DFT results

Q: What does PBEsol on r2SCAN geometries give for Re diffusion by exchange with a vacancy in WSi2 (space group I4/mmm) (W sublattice, paired with V_W, rich limits at the elemental references or the onset of spontaneous vacancy formation, other compounds not considered) (remark: the same calculation in r2SCAN missed its lab check; may not be converged with the cell's size; a structure wasn't relaxed in its final electronic state; an upper bound; diffusion in real samples may be far faster)?
A: The activation energy of diffusion with equilibrium vacancies (W-rich) is 9.96 eV and the activation energy of diffusion with equilibrium vacancies (Si-rich) is 8.62 eV.

Task: estimate the r2SCAN+rVV10//rev-vdW-DF2 result for Co(acac)2 adsorbed on Si-terminated CoSi2(111) precovered with 2.7 acac per nm² (1.49 nm² cell, acac: acetylacetonate) (remark: the same calculation in rev-vdW-DF2 missed its lab check on clean surfaces; an adsorbed state may be short-lived; the search may have missed a lower arrangement of the layer; may be bound too weakly, as this method favours another spin).
Answer: adsorption energy (negative if bound) -0.68 eV

Task: estimate the DD-RSH-CAM result for Pb at the B position in Al7BN8 (space group Cm) (alloy with an ordered atomic arrangement) (remark: this method missed its lab check).
Answer: highest stable charge 1 e and lowest stable charge -1 e

Task: estimate the PBEsol result for the ledge along [-12-10] on the (10-10)-oriented surface of Co (space group P63/mmc) (vicinal surface: (20-21), unreconstructed, step height: one layer, terrace width: 7.9 Å, terrace termination: short d_12, edge termination: 2nd lowest PBEsol energy, min. CN: 6 (Co), site average: Co atoms with CN 10, r_cut = 2.92 Å).
Answer: outward displacement from the bulk site (normal to the vicinal surface) 0.02 Å, mean change in its bond lengths from the bulk -0.4 %, centre of its occupied d states (relative to the Fermi level) -2.16 eV and atomic magnetic moment 1.67 μB

Q: What does RPBE ΔSCF on r2SCAN+rVV10 geometries give for a Cl atom (bonded to W; one of 2 alike) of intact adsorbed WCl6 on pristine rhodium (111) substrate (surface coverage 1.01 nm⁻²) (remark: its lab check passed, but had no case like this; at best metastable, as a reacted form is lower; a charge-transfer final state, so the main line may lie higher)?
A: The core-level Cl 2p3/2 binding energy (from the Fermi level, calibrated to one measured line) is 197.56 eV.

Q: What does PBEsol on HSE06 geometries give for C on O's site next to Ca on Al's site in alpha-Al2O3 (space group R-3c) (charge 0, spin 1/2, about C1 symmetry, nucleus: O with 4 Al at 1.85 to 1.96 Å, 2.58 Å from the atom with the most spin) (remark: this charge is never the stable one)?
A: The isotropic ¹⁷O hyperfine coupling a is -21.9 MHz, the axial ¹⁷O hyperfine coupling b (A∥ = a + 2b) is -7.71 MHz, the quadrupole coupling eQVzz/h of ¹⁷O is 2.37 MHz and the net spin on the atom (in its Voronoi cell) is 0.049 electrons.

Task: estimate the r2SCAN with semicore states result for an O atom (bonded to 1 In and 3 Zn at 1.96 to 2.18 Å) in amorphous InZnO_x (In/Zn = 1/2) (sample 5, generated by quenching, no defect introduced) (remark: such values missed their lab check; a learned potential made the glass).
Answer: quadrupole coupling C_Q of ¹⁷O 3.11 MHz

Task: estimate the rev-vdW-DF2//r2SCAN+rVV10 result for the ligand transfer F* + Zn(CH3)2 → CH3* + ZnF(CH3), which hands CH3 to a top Hf atom (originally bonded to 5 F and 3 O) on F-covered monoclinic HfO2(-111), 18.3 F atoms/nm² (1.31 nm² surface cell) (remark: not checked against measurements; the starting site has a lower form; the surface is metastable, as it has a lower form).
Answer: energy of the most strongly bound state found (relative to the separated reactants) -0.70 eV and reaction energy (from the most strongly bound state found to the separated products) 1.90 eV

Task: estimate the r2SCAN+rVV10 result for the band of the antisymmetric deformation of CH3 bonded to Si (6 modes per cell) at the reacting site after the step SiMe3(NMe2) → SiMe3* + NMe2* on pristine Al(111) slab (cell area 1.1 nm²) (remark: not checked against measurements; the product may have lower forms).
Answer: infrared intensity (per cell, field normal to the surface) 1.4 km/mol

Task: estimate the PBEsol result for the band of the N-Hf stretch of Hf bonded to three Cl and N (mixed with the Ti-N stretch of N bonded to Hf and five Ti; one mode per cell) at the reacting site after the step HfCl4 → HfCl3* + Cl* on bare (100) surface of TiN (cell area 1.2 nm²) (remark: the product may have lower forms).
Answer: mean length of the stretching bonds 2.028 Å

Q: What does ωB97M-V/SMD//B3LYP-D4 give for the second saddle point on the aqueous H2O2 oxidation pathway of the Si-Si bond of SiF3-SiH2F, a silicon cluster model (3 further explicit waters, etchant at 1 mol/L, multistep oxidation; at this point: H transfer)?
A: The Si-Si Wiberg bond order (bond to the leaving group) is 0.87, the intrinsic atomic orbital charge on the central Si is 1.59 e and the intrinsic atomic orbital charge on the leaving Si is 0.88 e.

Q: What does PBEsol + Landauer transport give for tin replacing nickel at a Σ9 (221)/[1-10] symmetrical tilt grain boundary in NiAl with the CsCl structure (segregant areal density 1.35 nm^-2) (remark: the same calculation in r2SCAN missed its lab check on pure metals' clean boundaries; a lower structure may exist; may not be converged)?
A: The specific resistance added to the clean boundary's is -0.010 fΩ m², the specific resistance is 1.05 fΩ m², the mean electron reflection probability is 52.9 % and the Landauer conductance per area is 0.5013 ×10¹⁵ S/m².